Calculated properties

1. Zn5S3Se2 (I-4m2): r²SCAN VRH shear modulus G 33.24 GPa, modulus of elasticity (Hill average) 86.56 GPa, c11 126.6 GPa, c12 33.45 GPa, c13 59.29 GPa
2. aluminum hafnium niobium carbide (Al4HfNbC5) (R3m): MACE-MPA-0 (machine-learned potential) VRH shear modulus G 109.3 GPa, modulus of elasticity (Hill average) 278.8 GPa, c11 390.9 GPa, c12 172.1 GPa, c13 111.0 GPa, c33 316.8 GPa
3. HfNb2CN2 (P3m1): PET-OMAD-S (machine-learned potential) VRH shear modulus G 142.2 GPa, modulus of elasticity (Hill average) 361.7 GPa, c11 446.6 GPa, c12 139.6 GPa, c13 203.6 GPa, c33 397.3 GPa
4. niobium molybdenum nitride (NbMoN2) (P-6m2): PET-MAD-S 1.6 (machine-learned potential) VRH shear modulus G 134.7 GPa, modulus of elasticity (Hill average) 345.5 GPa, c11 421.0 GPa, c12 202.6 GPa, c13 154.5 GPa, c33 517.4 GPa
5. In2PSb (P-4m2): PET-OMAD-S (machine-learned potential) VRH shear modulus G 22.97 GPa, modulus of elasticity (Hill average) 59.95 GPa, c11 90.05 GPa, c12 23.18 GPa, c13 40.53 GPa, c33 72.13 GPa
6. AuBr (gold monobromide) (P4_2/ncm): PET-MAD-S 1.6+D3(BJ) (machine-learned potential) VRH shear modulus G 7.95 GPa, modulus of elasticity (Hill average) 21.19 GPa, c11 30.42 GPa, c12 20.90 GPa, c13 15.32 GPa, c33 28.39 GPa
7. TiMn3O6 (R3): MACE-MPA-0 (machine-learned potential) VRH shear modulus G 53.32 GPa, modulus of elasticity (Hill average) 144.2 GPa, c11 263.3 GPa, c12 137.6 GPa, c13 105.5 GPa, c33 242.6 GPa
8. Mg2Cu4S3Te3 (P3m1): PET-OMat-S (machine-learned potential) VRH shear modulus G 10.20 GPa, modulus of elasticity (Hill average) 28.83 GPa, c11 67.36 GPa, c12 49.54 GPa, c13 43.42 GPa, c33 91.59 GPa
9. MgCdZn3O5 (R3m): MACE-MPA-0+D3(BJ) (machine-learned potential) VRH shear modulus G 34.62 GPa, modulus of elasticity (Hill average) 94.69 GPa, c11 176.9 GPa, c12 89.69 GPa, c13 82.30 GPa, c33 213.7 GPa
10. Ti4Pt3NiGe4 (R3m): PET-OMat-S (machine-learned potential) VRH shear modulus G 60.30 GPa, modulus of elasticity (Hill average) 159.3 GPa, c11 236.4 GPa, c12 110.1 GPa, c13 95.84 GPa, c33 254.9 GPa
11. Ga3As2Sb (P3m1): PET-OMat-S (machine-learned potential) VRH shear modulus G 32.50 GPa, modulus of elasticity (Hill average) 80.78 GPa, c11 98.83 GPa, c12 30.98 GPa, c13 25.49 GPa, c33 110.0 GPa
12. Mg2SSe (R-3m): SevenNet-0 (machine-learned potential) VRH shear modulus G 31.51 GPa, modulus of elasticity (Hill average) 81.97 GPa, c11 114.4 GPa, c12 49.08 GPa, c13 43.15 GPa, c33 118.1 GPa
13. NaCl-type indium(III) phosphide: PET-OMat-S (machine-learned potential) VRH shear modulus G 34.78 GPa, modulus of elasticity (Hill average) 89.47 GPa, E − EWZ 247.9 meV/atom [experiment: InP (F-43m): shear modulus = 34 GPa, Young's modulus = 95 GPa (polycrystal)]
14. KBa2Ta3O9 (P-3m1): MACE-MPA-0 (machine-learned potential) VRH shear modulus G 84.46 GPa, modulus of elasticity (Hill average) 216.8 GPa, c11 273.5 GPa, c12 107.6 GPa, c13 119.4 GPa, c33 261.4 GPa
15. AuInSeTe (P3m1): SevenNet-l3i5 (machine-learned potential) VRH shear modulus G 6.49 GPa, modulus of elasticity (Hill average) 18.55 GPa, c11 60.49 GPa, c12 39.24 GPa, c13 30.36 GPa, c33 75.85 GPa
16. sodium indium germanide (Na5InGe2) (P2_1/m): MACE-MPA-0 (machine-learned potential) VRH shear modulus G 9.86 GPa, modulus of elasticity (Hill average) 25.16 GPa, ν_VRH 0.276, longitudinal acoustic velocity (polycrystalline average) 3.407 km/s, vt (polycrystal) 1.895 km/s, ΘD (elastic) 206.0 K
17. GaSb3Se2Te4 (Pm): PET-OMat-S+D3(BJ) (machine-learned potential) VRH shear modulus G 15.44 GPa, modulus of elasticity (Hill average) 41.20 GPa
18. strontium silver silicide (SrAgSi3) (I4mm): PET-MAD-S 1.6 (machine-learned potential) VRH shear modulus G 31.13 GPa, modulus of elasticity (Hill average) 81.71 GPa, c11 100.5 GPa, c12 61.44 GPa, c13 51.70 GPa, c33 123.3 GPa
19. ZrTaSi2 (Pmmm): PET-MAD-S 1.6 (machine-learned potential) VRH shear modulus G 56.89 GPa, modulus of elasticity (Hill average) 148.6 GPa
20. lithium rubidium bismuth iodide (Li2RbBiI6) (Fm-3m): SevenNet-0 (machine-learned potential) VRH shear modulus G 5.67 GPa, modulus of elasticity (Hill average) 15.64 GPa, c11 40.23 GPa, c12 11.94 GPa, c44 2.74 GPa, ν_VRH 0.378
21. In10P8SbAs (Pm): PET-MAD-S 1.6+D3(BJ) (machine-learned potential) VRH shear modulus G 27.69 GPa, modulus of elasticity (Hill average) 72.45 GPa, ν_VRH 0.308, calculated Vickers hardness (empirical relation) 4.181 GPa, longitudinal acoustic velocity (polycrystalline average) 4.468 km/s, vt (polycrystal) 2.352 km/s
22. manganese indium tin carbide (Mn6InSnC2) (P4/mmm): SevenNet-0 (machine-learned potential) VRH shear modulus G 45.17 GPa, modulus of elasticity (Hill average) 124.4 GPa, c11 224.2 GPa, c12 150.8 GPa, c13 130.1 GPa, c33 254.8 GPa
23. GaAl2N3 (I-4m2): GGA-PBEsol VRH shear modulus G 114.3 GPa, modulus of elasticity (Hill average) 287.5 GPa, c11 390.5 GPa, c12 49.34 GPa, c13 155.5 GPa
24. Pt-Ag-Ir compound PtAgIr3 (R3m): PET-OMAD-S (machine-learned potential) VRH shear modulus G 122.8 GPa, modulus of elasticity (Hill average) 319.8 GPa, c11 502.1 GPa, c12 191.4 GPa, c13 154.9 GPa, c33 432.6 GPa
25. Cd6S5Te (P3m1): Stillinger-Weber (force field) VRH shear modulus G 35.86 GPa, modulus of elasticity (Hill average) 89.43 GPa, c11 109.3 GPa, c12 36.39 GPa, c13 31.72 GPa, c33 112.2 GPa
26. Mn-Co compound MnCo3 (Pm-3m): MEAM (force field) VRH shear modulus G 73.24 GPa, modulus of elasticity (Hill average) 194.7 GPa, c11 260.1 GPa, c12 154.9 GPa, c44 91.41 GPa, ν_VRH 0.329
27. cubic CsSnI3 (Pm-3m): r²SCAN VRH shear modulus G 8.76 GPa, modulus of elasticity (Hill average) 22.53 GPa, c11 41.89 GPa, c12 5.32 GPa, c44 5.09 GPa
28. TlAu3NI (P3m1): PET-OMAD-S (machine-learned potential) VRH shear modulus G 6.60 GPa, modulus of elasticity (Hill average) 18.22 GPa, c11 53.11 GPa, c12 41.61 GPa, c13 14.30 GPa, c33 22.73 GPa
29. Mg4TeO7 (F-43m): MACE-MPA-0 (machine-learned potential) VRH shear modulus G 39.74 GPa, modulus of elasticity (Hill average) 105.9 GPa, c11 133.2 GPa, c12 91.31 GPa, c44 60.90 GPa, ν_VRH 0.332
30. hafnium chromium nitride (Hf3CrN4) (Pm-3m): MACE-MPA-0 (machine-learned potential) VRH shear modulus G 107.0 GPa, modulus of elasticity (Hill average) 280.0 GPa, c11 418.7 GPa, c12 155.8 GPa, c44 93.21 GPa, ν_VRH 0.308
31. Sn2GeSi (Pmm2): PET-MAD-S 1.6 (machine-learned potential) VRH shear modulus G 28.54 GPa, modulus of elasticity (Hill average) 72.69 GPa, ν_VRH 0.273, calculated Vickers hardness (empirical relation) 4.310 GPa, longitudinal acoustic velocity (polycrystalline average) 4.272 km/s, vt (polycrystal) 2.386 km/s
32. alpha-PbO2-type stannic oxide: rigid-ion Morse (force field) VRH shear modulus G 110.4 GPa, modulus of elasticity (Hill average) 281.5 GPa, ν_VRH 0.275, longitudinal acoustic velocity (polycrystalline average) 7.107 km/s, vt (polycrystal) 3.960 km/s, ΘD (elastic) 575.9 K [experiment: SnO2 (P42/mnm): Young's modulus = 233 GPa, Poisson's ratio = 0.29 (298 K), Debye temperature = 570 K; SnO2 (cassiterite (rutile structure), P42/mnm): shear modulus = 101.8 GPa (298 K, isotropic average); SnO2 (cassiterite, P42/mnm): transverse speed of sound = 3.4 km/s (mean value for mineral); SnO2 (rutile, P42/mnm): longitudinal speed of sound = 7.02 km/s]